DFT results

We ran r2SCAN+rVV10 on wurtzite-structure AlN with 4.17% of its cation sites occupied by Cr (zero pressure, one Al₄₆Cr₂N₄₈ SQS, single-domain state) (remark: not checked against measurements) and found that its e33 piezoelectric coefficient is 1.63 C/m2, its e31 piezoelectric coefficient is -0.61 C/m2, its e15 piezoelectric coefficient is -0.27 C/m2 and its thin-film piezoelectric stress constant e31,f (clamped) is -1.13 C/m2.
We ran PBEsol + defect scattering theory on Fᵢ in CuAl (C2/m) (unit cell angle β = 125°) (remark: not checked against measurements) and found that its orientationally averaged specific residual resistivity (dilute limit) is 11.5 μΩ cm per at.%.
When gaseous AuCl(N2) (name: chloro(dinitrogen)gold) is calculated with ωB97M-V//ωB97X-D3(BJ), the Cl 3p weight in the hole orbital created by vertical ionization is 81 %, the Au 5d weight in the hole orbital created by vertical ionization is 16 % and the rms radius of the hole orbital for vertical ionization is 1.6 Å.
We ran r2SCAN + T-matrix and Boltzmann transport on Br_{O} in α-Al₂O₃ (R3̄c) (charge state +1, free-carrier scattering neglected, directionally averaged) (remark: this method missed its lab check on dopants that give free carriers; the defect's scattering is probably a little low) and found that its defect density threshold for 10% suppression of κ_ph at T = 300 K is 2.4e+19 cm⁻³ and its defect density threshold for 50% suppression of κ_ph at T = 300 K is 3.9e+20 cm⁻³.